According to MACE-MPA-0 (machine-learned potential), the (11-20) surface of NiFe (P-6m2) (8.6 Å film) has an E_surf of 2.56 J/m^2.
According to PET-OMat-S (machine-learned potential), the (001) surface of MnFe2CoNi2 (P2/m) (18.3 Å film) has an E_surf of 1.89 J/m^2.
According to LDA, the monoclinic Ti4CN (100) surface (C2/m) (4.5 Å film) (remark: doubtful: it includes the strain energy of another functional's geometry) has an E_surf of 2.29 J/m^2.
At the PBE level, the (100) surface of Ga4AlAs5 (I-4) (9.0 Å film) (remark: doubtful: it includes the strain energy of another functional's geometry) shows an E_surf of 0.85 J/m^2.
According to MACE-MPA-0 (machine-learned potential), the tetragonal sodium copper selenide NaCuSe (100) surface (P4/nmm) (10.1 Å film) has an E_surf of 0.38 J/m^2.
According to r²SCAN, the rhombohedral Hg2Cd2SeTe3 (11-20) surface (R3m) (4.6 Å film) has an E_surf of 0.17 J/m^2.
According to r²SCAN, the rhombohedral thallium bismuth telluride (10-10) surface (R-3m) (7.9 Å film) has an E_surf of 0.32 J/m^2.
According to PBE, the (001) surface of IrO2 (P42/mnm) (4.7 Å film) (remark: doubtful: it includes the strain energy of another functional's geometry) has an E_surf of 2.60 J/m^2.
According to PET-MAD-S 1.6 (machine-learned potential), the hexagonal niobium molybdenum nitride NbMoN2 (11-20) surface (P-6m2) (4.3 Å film) has an E_surf of 2.71 J/m^2.
At the PBE level, the (001) surface of TiCoSi (Pnma) (3.4 Å film) shows an E_surf of 2.41 J/m^2.
According to SevenNet-l3i5 (machine-learned potential), the rutile titanium dioxide (100) surface (P4_2/mnm) (9.3 Å film) has an E_surf of 0.62 J/m^2. Measurements on TiO2 (rutile, P42/mnm) find a mean surface energy of 2.2 J/m² (anhydrous surface).
At the PET-OMAD-S (machine-learned potential) level, the monoclinic In3PAsSb (010) surface (Cm) (8.7 Å film) shows an E_surf of 0.50 J/m^2.